Simulation summary

[DFT-r2SCAN] tungstenite (tungsten disulphide) (P6₃/mmc), Ti dopant on a W site, 2H polytype, at the measured lattice, charge -2, atom: W with 6 S at 2.40 Å, 3.2 Å from the defect: net Bader charge on W in the ground state = 1.32 e, W Bader charge variation ΔQ with respect to the perfect lattice = -0.04 e
[rev-vdW-DF2] 180°-twisted MoSe₂-on-WSe₂ bilayer with eclipsed cations and staggered anions (AbA CbC), sites lettered from the bottom, anions in capitals, strained to a common lattice, in an applied vertical field D/ε0, positive upward, atoms held fixed (remark: not checked against measurements): energy relative to AbA BaB stacking at -2 V/nm = 24.95 meV per unit cell, energy relative to AbA BaB stacking at -1 V/nm = 24.96 meV per unit cell, energy relative to AbA BaB stacking at -0.4 V/nm = 24.96 meV per unit cell, energy relative to AbA BaB stacking at 0 V/nm = 24.96 meV per unit cell, energy relative to AbA BaB stacking at 0.4 V/nm = 24.95 meV per unit cell, energy relative to AbA BaB stacking at 1 V/nm = 24.95 meV per unit cell
[r²SCAN+rVV10] Si(100)-(2×1), with one F on each dimer atom, In atom (in C2H6In; bonded to 2 C, and to F of the surface) of reacted InMe3 (split into C2H6FIn (with F from the slab, with no bond to the surface) and CH3 (on Si)), coverage 0.85 per nm² (remark: other products may be lower): d(In–C) = 2.12 Å, d(In–F_surf) = 2.11 Å, Δz above the uppermost heavy atom of the adsorbate-free surface = 1.0 Å
[HSE06 on r²SCAN+rVV10 geometries] antipolar orthorhombic (Pbca) ZrO2 with Ge on 6.25% of the cation sites, with the dopants filling adjacent cation planes in turn, normal to the polar phase's b axis, stress-free, Zr30Ge2O64 cell (remark: not checked against measurements): energy referenced to the polar Pca21 structure = 26.2 meV per formula unit
[DFT-r2SCAN] cubic diamond (carbon), vacancy, in its lowest form at each charge: lowest of the three principal elastic dipole components, charge +1, Fermi level pinned to the VBM (positive = lattice dilation) = -0.7 eV, P2 (principal elastic dipole components ordered P1 ≤ P2 ≤ P3, positive = expansive), q = +1, EF = E_VBM = -0.3 eV, largest principal value of the elastic dipole tensor in charge state +1 with the Fermi level at the VBM (positive for lattice expansion) = 7.3 eV
[CCSD(T)//ωB97X-D3(BJ)] the gas-phase dissociative ionization e⁻ + PH2(NCO) → PH2⁺ + NCO + 2 e⁻ (remark: not checked against measurements): thermodynamic threshold (T = 0 K) = 13.33 eV
[r²SCAN-D4//ωB97X-D3(BJ)] the gas-phase dissociative electron attachment e⁻ + Fe(CO)3(CNMe) → Fe(CO)3⁻ + CNMe, CNMe: methyl isocyanide (remark: not checked against measurements; a ground state's spin is unsure): thermodynamic threshold (T = 0 K) = -0.08 eV
[LAK] TaNiGe (Pnma), r2SCAN structure, axes b < a < c: ballistic-limit conductance per cross-sectional area, current crossing the (001) plane = 0.329 ×10¹⁵ S/m², ballistic-limit conductance per cross-sectional area, current crossing the (100) plane = 0.481 ×10¹⁵ S/m², ballistic-limit conductance per cross-sectional area, current crossing the (010) plane = 0.367 ×10¹⁵ S/m², ballistic-limit conductance per cross-sectional area, current crossing the (110) plane = 0.370 ×10¹⁵ S/m², ballistic-limit conductance per cross-sectional area, current crossing the (101) plane = 0.428 ×10¹⁵ S/m², ballistic-limit conductance per cross-sectional area, current crossing the (011) plane = 0.358 ×10¹⁵ S/m²
[ωB97M-V without VV10//ωB97X-D3(BJ)] gaseous Mg(OH)(OiPr), name: hydroxo(isopropoxo)magnesium: dipole moment μ = 0.35 D
[CCSD(T)//ωB97X-D3(BJ)] gas-phase dissociative electron attachment e⁻ + Et2O → OEt + C2H5⁻, parent molecule: diethyl ether (remark: not checked against measurements; a structure keeps a stray imaginary mode): thermodynamic threshold (T = 0 K) = 3.84 eV
[DFT-r2SCAN] amorphous Ga-Zn oxide (Ga:Zn = 1:5), Ga atom (neighbours O at 1.79, 1.84 and 1.85 Å; nearest metal Zn at 2.94 Å; 1.78 Å from the defect) with the most spin in its sphere at an O vacancy (charge +1; the missing O was bonded to 1 Ga and 2 Zn; nearest metals Ga at 1.8 Å, Zn at 1.9 Å, Zn at 2.0 Å, Zn at 3.2 Å and Ga at 3.2 Å) (remark: not checked against measurements; a learned potential made the glass; this method's Ga and In couplings were 30 to 70% too small in two measured radicals; the isotropic part lacks core polarization; this form is never the stable one in HSE06): isotropic average Tr(A)/3 of the ⁶⁹Ga hyperfine tensor = 525 MHz, ⁶⁹Ga hyperfine tensor eigenvalue closest to zero = 483 MHz, ⁶⁹Ga hyperfine tensor eigenvalue of second-largest magnitude = 484 MHz, principal ⁶⁹Ga hyperfine coupling constant of largest magnitude = 609 MHz
[RPBE//rev-vdW-DF2] hydrogen transfer from adsorbed CH₄ to the N-terminated ε-TaN(101̄1) surface to form adsorbed CH₃: activation barrier relative to the adsorbed reactant = 0.40 eV, transition-state energy relative to the gas-phase reactant = 0.38 eV
[harmonic transition-state theory on r²SCAN+rVV10//rev-vdW-DF2] W(C₂H₅)Cl₄(a) → WCl₄(a) + C₂H₅(a) on the tungsten (110) surface (remark: the same calculation in rev-vdW-DF2 missed its lab check on barriers; only an estimate, as no saddle converged): log10(kf/s⁻¹) at 200 °C = 10.3, log10(kf/s⁻¹) at 300 °C = 10.7, log10(kf/s⁻¹) at 400 °C = 11.0, log10 of the reverse rate constant in s⁻¹ at 300 °C, per site at unit coverages = 2.9
[CCSD(T)//ωB97X-D3(BJ)] bond scission in a free ScH₂(NH₂) molecule to form ScH₂ and NH₂ (remark: not checked against measurements): bond dissociation energy at 0 K = 4.57 eV
[CCSD(T)//ωB97X-D3(BJ)] gas-phase ion-pair formation e⁻ + GaCl2(OMe) → GaCl2⁻ + OCH3⁺ (rearranged) + e⁻ (remark: not checked against measurements): thermodynamic threshold (T = 0 K) = 7.85 eV
[harmonic transition-state theory on rev-vdW-DF2] dissociation of adsorbed MoO(NH₃)Cl₂ into adsorbed MoO(NH₂)Cl₂ and H on Mo/N-terminated β-Mo₂N(001) (remark: this method missed its lab check on barriers): log10(kf/s⁻¹) at 200 °C = 6.0, log10(kf/s⁻¹) at 300 °C = 7.0, log10(kf/s⁻¹) at 400 °C = 7.7, log10 of the reverse rate constant in s⁻¹ at 300 °C, per site at unit coverages = -2.7
[ωB97X-D3(BJ)] formation of Rh(CH₂CHCH₂)(C₂H₅)I(CO) from Rh(CH₂CHCH₂)(CO) and CH₃CH₂I by gas-phase oxidative addition: internuclear distance R(C-I) of the ruptured bond in the reaction product = 3.43 Å, Mayer bond order (MBO) of the cleaved C–I bond in the product = 0.02, distance between the newly bonded Rh and C atoms in the product = 2.04 Å, Rh-C Mayer BO (bond formed, product) = 1.03, distance between the newly bonded Rh and I atoms in the product = 2.61 Å, Rh-I Mayer BO (bond formed, product) = 0.89
[r²SCAN+rVV10//rev-vdW-DF2] HMe-amd adsorbed on Si-terminated MnP-type RhSi(011) (axes b < a < c), HMe-amd: N,N'-dimethylacetamidine (remark: the same calculation in rev-vdW-DF2 missed its lab check on binding energies): Gibbs free energy change on adsorption (harmonic) at 200 °C and 10 Pa = -0.92 eV, Gibbs free energy change on adsorption (harmonic) at 300 °C and 10 Pa = -0.64 eV, Gibbs free energy change on adsorption (harmonic) at 400 °C and 10 Pa = -0.37 eV
[transition-state theory on r²SCAN+rVV10] bare Ru(0001) surface, reaction RuO4 → RuO3* + O* at a full inhibitor layer of benzenethiol (bound by PhSH → C6H5* + S* + ½ H2; 1.9 per nm²), 1.57 nm² cell, gas at 10 Pa (remark: not checked against measurements; other bonds change too; with estimated vibrations): common logarithm of the rate coefficient for the reverse process (per second) at 250 °C = -3.9
[r²SCAN+rVV10] fluorinated m-HfO₂(1̄11) with 18.3 F/nm², reaction Hf* + F* + Zn(C2H5)2(g) → Hf(C2H5)* + ZnF(C2H5)(g) at a top Hf atom (originally bonded to already come out onto the surface, 6.3 Å from its site, and has 6 F), in a rebuilt form of the surface, 1.31 nm² cell (remark: not checked against measurements; the surface has many rebuilt forms, and lower ones may exist; the surface is metastable, as it has a lower form): energy of reaction for ligand uptake = 1.09 eV
[LAK] NiPdGe (P4/nmm), r2SCAN structure: ballistic-limit conductance per cross-sectional area, current crossing the (001) plane = 0.252 ×10¹⁵ S/m², ballistic-limit conductance per cross-sectional area, current crossing the (100) plane = 0.294 ×10¹⁵ S/m², ballistic-limit conductance per cross-sectional area, current crossing the (110) plane = 0.288 ×10¹⁵ S/m², ballistic-limit conductance per cross-sectional area, current crossing the (101) plane = 0.286 ×10¹⁵ S/m², ballistic-limit conductance per cross-sectional area, current crossing the (111) plane = 0.277 ×10¹⁵ S/m²
[ωB97M(2)//PBE0-D3(BJ)] gas-phase reaction Si(CH3)3(OC(CH3)(CHC(CH3)(O))) → Si(CH3)(OC(CH3)(CHC(CH3)(O))) + C2H6 (remark: not checked against measurements): molar enthalpy of reaction at 298 K = 138.1 kJ/mol
[r²SCAN on r²SCAN+rVV10 geometries] pristine Cu(111), Sb atom (bonded to 3 Cu of the surface) of reacted SbCl3 (split into Sb (on Cu) and 3 × Cl (on Cu)), coverage 1.14 per nm² (remark: other products may be lower): Sb Bader charge (ground state) = 0.12 e, q_Bader(Sb) with the core hole (hole charge included) = -0.16 e, increase in the adsorbate's Bader electron population with the core hole (an overestimate of the charge transfer) = 1.28
[rev-vdW-DF2] Cu(acac)2 adsorbed on Al-terminated θ-CuAl2(001), acac: acetylacetonate (remark: this method missed its lab check; a bond is so stretched that an adsorbate may be little more than its pieces): adsorbate binding energy (negative = attractive) = -4.42 eV, formation energy (reference phases: Cu(s), CH₄(g), H₂O(g), H₂(g)) = 7.44 eV